DFT results

Q: What does transition-state theory on ωB97M-V//PBE0-D3(BJ) give for the gas-phase reaction MoCpEt(CO)3 + SiH4 → MoCpH(CO)3 + SiH3Et (remark: not checked against measurements; oxidative addition wasn't searched)?
A: The decadic logarithm of the rate per molecule (s⁻¹) at T = 200 °C with 100 Pa of the co-reactant is -28.3, the decadic logarithm of the rate per molecule (s⁻¹) at T = 300 °C with 100 Pa of the co-reactant is -22.9 and the decadic logarithm of the rate per molecule (s⁻¹) at T = 400 °C with 100 Pa of the co-reactant is -19.0.

Task: estimate the RPBE//r2SCAN+rVV10 result for tetrakis(ethylmethylamido)hafnium adsorbed on clean W(110) surface (1.13 nm² periodic slab model) (remark: not checked against measurements; crowded by its periodic images).
Answer: adsorption energy for molecular (undissociated) adsorption, negative if favourable 0.44 eV

Q: What does PW6B95-D3(BJ)//ωB97X-D3(BJ) give for the gas-phase insertion pathway from WOCl4 + SiCl2 to WO(SiCl3)Cl3 (remark: the same calculation in ωB97M-V missed its lab check on transition metals' reaction enthalpies)?
A: The enthalpy change of the reaction at 298 K is -161.1 kJ mol⁻¹.

Task: estimate the r2SCAN result for an O atom (bonded to 2 Ga and 1 Zn; 2.70 Å from the defect) at an O vacancy holding two H (charge +2; as one H on metal and a hydroxyl; the missing O was bonded to 1 In and 2 Ga; nearest metals Ga at 2.0 Å, In at 2.0 Å, Ga at 2.5 Å, Zn at 3.5 Å and Ga at 3.5 Å) in a-InGaZnO (In:Ga:Zn = 2:3:1) (remark: not checked against measurements; a learned potential made the glass; without the cell's charged background, about 0.2 eV higher per unit of positive charge; with the core hole its sign may differ).
Answer: initial-state O 1s core-level binding energy shift relative to the O average in the defect-free film -0.12 eV and initial-state O 1s core-level shift (CLS) from the same atom's binding energy in the pristine structure 0.44 eV

Q: What does a mean-field microkinetic model on optB88-vdW//rev-vdW-DF2 (worse than guessing on published processes) give for thermal ALD of Ir on Ir(211) using CpIr(COD) and NH3 (doses: 10 Pa for 2 s then 100 Pa for 10 s, with 5 s purges, cod: 1,5-cyclooctadiene) (remark: this model missed its lab check; every site acts as a step edge in the model; the model has no sink for the precursor's carbon, so any that stays limits growth; self-limited growth, with solid C favoured)?
A: The net growth per cycle (GPC) of Ir at 300 °C is 0.54 atoms/nm².

Q: What does r2SCAN+rVV10 give for wurtzite ZnO with Li on 4.17% of the cation sites and In on 4.17% of the cation sites (stress-free, one quasi-random Zn44Li2In2O48 cell) (remark: the same calculation in HSE06 missed its lab check)?
A: The calculated bandgap energy (counting any defect levels) is 1.10 eV.

Q: What does rev-vdW-DF2//r2SCAN+rVV10 give for the reaction Hf(NEtMe)4 → Hf(NEtMe)3* + NEtMe* (Hf(NEtMe)4 = tetrakis(ethylmethylamido)hafnium) at a full inhibitor layer of acetylacetone (enol) (bound by Hacac → C5H7O2* + ½ H2; 2.7 per nm²), less one molecule per cell, on clean Cu(111) surface (1.48 nm² periodic slab model) (remark: not checked against measurements; an unconfirmed saddle; the inhibitors move aside, over an unknown barrier)?
A: The energy of the transition state with respect to the separated reactants is 0.49 eV, the activation energy E_a referenced to the adsorbed state is 1.46 eV and the inhibitor-induced shift in transition-state energy (inhibited minus uninhibited surface, each at its best site) is 1.36 eV.

Task: estimate the r2SCAN+rVV10 result for lone vanadium atom on a free-standing one-layer 1H-WSe2 membrane with one missing Se atom in the top face (remark: not checked against measurements; from below, a trap on the path costs more to leave).
Answer: crossing barrier from the upper face to the lower face, with the landed adatom as initial state 2.97 eV and energy barrier for penetration through the sheet from below, measured from the landing site 0.82 eV

Q: What does LAK give for LaCoAl4 (Pmma) (r2SCAN structure, axes b < c < a)?
A: The average carrier speed at the Fermi level is 3.91 ×10⁵ m/s.

Q: What does r2SCAN+rVV10 give for Be-doped rock-salt MgO (1 Be replacing Mg in 16 formula units) (fully optimized at 0 GPa) (remark: not checked against measurements)?
A: The ΔE vs. 0.937 rocksalt MgO + 0.063 wurtzite BeO is 106.1 meV per formula unit.

Q: What does r2SCAN give for an H atom (of a hydroxyl; nearest O at 0.992 and 1.79 Å; its O has Ga at 1.85 Å (which has 4 O), Ga at 2.14 Å (5 O)) at interstitial H (charge +1; as a hydroxyl; nearest metals Ga at 2.3 Å, Ga at 2.6 Å, In at 2.8 Å, In at 3.1 Å and In at 3.1 Å) in a-InGaZnO4 obtained at a quenching rate of 3 K ps⁻¹ (remark: such values missed their lab check, which had only other elements; a learned potential made the glass)?
A: The ²H quadrupole coupling constant C_Q is 0.214 MHz and the η_Q is 0.09.

Q: What does harmonic transition-state theory on r2SCAN+rVV10//rev-vdW-DF2 give for CH3C(CH2)OH_ads → CH3C(CH)OH_ads + H_ads on aluminum-terminated RuAl(100) (remark: the same calculation in rev-vdW-DF2 missed its lab check on barriers)?
A: The 200 °C forward rate constant, log10(k/s⁻¹) is -2.2, the 300 °C forward rate constant, log10(k/s⁻¹) is 0.7, the 400 °C forward rate constant, log10(k/s⁻¹) is 2.7, the common logarithm of the rate constant of the back reaction in s⁻¹ per site, at 300 °C and unit coverages is 2.5 and the log₁₀ of the surface reaction probability per collision from the gas phase at 300 °C is -6.3.

Q: What does r2SCAN on r2SCAN+rVV10 geometries give for an I atom (bonded to Hf of the surface; accepting an H bond from O) of reacted HfI4 (split into HfI3 (on Hf and O) and I (on Hf)) on HfO2(-111) (monoclinic, hydroxylated, 2.3 terminal OH nm⁻² + 2.3 bridging OH nm⁻²) (surface coverage 0.76 nm⁻²) (remark: other products may be lower)?
A: The Bader charge on I in the ground state is -0.59 e, the Bader charge of I with the core hole (hole charge included) is 0.11 e and the adsorbate Bader electron gain in the core-hole state (overstates charge transfer) is 0.24.

Task: estimate the r2SCAN+rVV10 result for the band of the O-H stretch of OH bonded to Zr (3 modes per cell) on hydroxylated (-111) facet of monoclinic ZrO2 holding 2.3 H2O molecules per nm² alongside 2.3 terminal and 2.3 bridging OH groups per nm² (slab model with a cell area of 1.3 nm²) (remark: not checked against measurements).
Answer: per-cell infrared absorption intensity for light polarized normal to the surface 23 km/mol

Q: What does r2SCAN + T-matrix and Boltzmann transport give for a Ga_Mg center in MgO (q = +1, n_def = 1 × 10²⁰ cm⁻³, no scattering by free carriers) (remark: this method missed its lab check on dopants that give free carriers)?
A: The lattice thermal conductivity κ_L at 300 K in the mass-only approximation for defect scattering is 45.5 W/m·K.

Task: estimate the r2SCAN+rVV10 result for the reaction Si-O + H2O → Si-OH + H-O of one molecule with one Si-O bond in vitreous Al2SiO5 (one site selected for a low-lying product, d(Si–O) = 1.61 Å, ∠Si–O–Al = 113°, attacked Si with 4 O neighbors, leaving O with 1 Si and 1 Al) (remark: barely checked against measurements; a learned potential made the glass; other bonds change too; probably about 0.2 eV too low, to judge by coupled cluster on molecules; the search is unsure in glasses with a metal; the highest of 2 saddles; a higher saddle may lie on the way).
Answer: energy of the transition state with respect to the separated reactants (free molecule and glass) 0.27 eV

Q: What does HSE06 + Boltzmann transport with a constant mean free path give for alpha-ThSi2-type LaSi2 (at the r2SCAN equilibrium geometry) (remark: not checked against measurements)?
A: The three-axis-averaged transverse orbital Δρ/ρ(0) at Bℓ = 100 T nm (ℓ the mean free path) is 2.0 %, the three-axis-averaged transverse orbital Δρ/ρ(0) at Bℓ = 1000 T nm (ℓ the mean free path) is 39 %, the orbital magnetoresistance with field parallel to current (average of three axes, B times mean free path = 100 T nm) is 1.1 % and the orbital magnetoresistance with field parallel to current (average of three axes, B times mean free path = 1000 T nm) is 21 %.

Task: estimate the ωB97M-V//r2SCAN+rVV10 result for HfCl4 adsorbed on a full inhibitor layer of acetic acid (bound by AcOH + OH* → C2H3O2* + H2O; 3.4 per nm²) on amorphous WO3 with 4.1 OH/nm² (model of the native oxide on W) (1.46 nm² periodic slab model) (remark: not checked against measurements; one patch of a glass that a learned potential made).
Answer: adsorption energy for molecular (undissociated) adsorption, negative if favourable -1.57 eV

Task: estimate the r2SCAN result for calcium and vanadium co-doped zinc blende AlN, 33.3 at.% Ca and 16.7 at.% V on the cation sublattice (zero stress, one Al24Ca16V8N48 special quasirandom structure (SQS)) (remark: not checked against measurements).
Answer: energy relative to the wurtzite-type (B4) structure 35.7 meV per formula unit

Task: estimate the r2SCAN result for a free-standing 1 nm diameter [001] nanowire of TiSi2 (Fddd) (with a the shortest axis and c the longest, 48 atoms per repeat, as Ti16Si32).
Answer: fraction of bulk bonds broken in the ideal cut (bond cutoff 3.06 Å) 27 % and proportion of under-coordinated atoms in the unrelaxed, as-cut geometry 75 %

Q: What does r2SCAN give for Si at the bcc Mo Σ17 (530)[001] symmetric tilt grain boundary (one solute per 0.87 nm² of boundary area) (remark: this method missed its lab check)?
A: The min E_seg vs. substitutional solute in bulk Mo (E_seg < 0: segregation favored) is -0.64 eV.

Task: estimate the DD-PBE0 + transition-state theory with r2SCAN prefactors result for V_O in amorphous In-Zn-O (In:Zn = 1:3 at. ratio) (153-atom model no. 7) (remark: a learned potential made the glass; not checked against measurements; corrected for the glass's own relaxation).
Answer: base-10 logarithm of the defect diffusivity in cm²/s at 400 °C, Fermi energy at the conduction band edge, with trapping at charge 0 -11.2

Task: estimate the PBE0-D3(BJ)//ωB97X-D3(BJ) result for gaseous Se(iPr)2 (name: diisopropylselenium).
Answer: vertical ionization energy 7.82 eV

Q: What does RPBE give for a S_i center in orthorhombic NiSi (Pnma) (remark: not checked against measurements; a host atom left its site as it relaxed)?
A: The relative formation energy of S (most stable site = 0) under extreme Ni-rich conditions, at which a native defect forms at no energy cost is 3.09 eV, the relative formation energy of S (most stable site = 0) under extreme Si-rich conditions, at which a native defect forms at no energy cost is 1.73 eV and the relative formation energy of S (most stable site = 0) at chemical potentials midway between the two limits is 2.15 eV.

Task: estimate the RPBE//rev-vdW-DF2 result for the reaction chain-C6* → CCCCC* + C* on Al-terminated γ-TiAl(110) (chain-C6: a chain of bare carbon atoms) (remark: the surface itself rearranges; a much lower path may exist).
Answer: activation energy (E_a) relative to the adsorbed reactant state 1.46 eV

Q: What does r2SCAN+rVV10 give for Cr-doped tetragonal (P42/nmc) Hf0.5Zr0.5O2 with Cr on 18.8% of cation sites and compensating vacancies on 4.69% of O sites (zero stress, one Hf13Zr13Cr6O61 special quasirandom structure (SQS)) (remark: not checked against measurements; the tetragonal cell is distorted, and is tetragonal only on average)?
A: The Hill-averaged bulk modulus is 187 GPa and the shear modulus (Voigt–Reuss–Hill average) is 68 GPa.

Task: estimate the ωB97M-V//ωB97X-D3(BJ) result for the encounter complex in the gas-phase protolytic reaction of AlF3 with H2O2 yielding Al(OOH)F2 and HF (in the singlet electronic state) (remark: not checked against measurements).
Answer: enthalpy relative to the separated reactants at 298 K -116.8 kJ mol⁻¹

Task: estimate the RPBE//r2SCAN+rVV10 result for the reaction O(surface) + H2S(g) → S(surface) + H2O(g) on initially bare anatase TiO2(101), after replacing 3.4 O per nm² by S (in-plane supercell area: 1.16 nm2) (remark: not checked against measurements).
Answer: coverage-averaged reaction energy, 0 → this coverage 0.38 eV and mean ΔE_rxn from 2.6 nm⁻² up to this coverage 0.40 eV

Task: estimate the HSE06 on r2SCAN geometries result for an In atom (neighbours O at 2.05, 2.13, 2.15, 2.17 and 2.23 Å; nearest metal Ga at 2.89 Å; 2.36 Å from the defect) at an O vacancy (charge +1; the missing O was bonded to 3 In and 1 Ga; nearest metals Ga at 1.8 Å, In at 2.4 Å, In at 2.4 Å, In at 2.5 Å and Ga at 3.6 Å) in a-InGaZnO (In:Ga:Zn = 2:1:2) (remark: a learned potential made the glass; this form is never the stable one in HSE06).
Answer: s-orbital spin population in the atom's PAW sphere 0.003 electrons, p-projected spin density integrated over the atomic PAW sphere 0.001 electrons and d-orbital spin population in the atom's PAW sphere 0.002 electrons

Task: estimate the rev-vdW-DF2 result for one Au atom on free-standing monolayer 1H-TaS2 with one Ta vacancy (where it lands) (remark: the same calculation in r2SCAN+rVV10 missed its lab check).
Answer: magnitude of z relative to the sheet midplane 1.91 Å

Task: estimate the HSE06 on r2SCAN geometries result for an In atom (bonded to 6 O; 2.76 Å from the defect) at interstitial H (charge +1; as a hydroxyl; nearest metals In at 2.4 Å, In at 2.5 Å, Ga at 2.6 Å, In at 2.8 Å and In at 3.0 Å) in a-InGaZnO (In:Ga:Zn = 2:1:1) (remark: such values missed their lab check, which had only other elements; a learned potential made the glass).
Answer: QCC C_Q for In-115 212 MHz

Q: What does LAK on r2SCAN geometries give for an O atom (bonded to 4 Zn; 3.17 Å from the defect) at interstitial H (charge -1; as H on metal; nearest metals Zn at 1.6 Å, Zn at 2.7 Å, Zn at 2.8 Å, Zn at 3.0 Å and Zn at 3.2 Å) in amorphous Ga-Zn oxide (Ga:Zn = 1:5) (remark: such values missed their lab check; a learned potential made the glass; usually not the lowest form at this charge; includes a lasting rearrangement of the glass)?
A: The ¹⁷O quadrupolar coupling constant C_Q is -1.29 MHz.